DFT results

Task: estimate the GGA-PBEsol result for Au3Ag in No. 25.
Answer: mean Fermi velocity 10.61 10⁵ m/s